{"formula": "C6H6N2O2Te", "sg": "P-1, no. 2", "case": "at 0.5 GPa", "xc": "HSE06+D3(BJ)", "mean atomic volume [Å3/atom]": 11.0}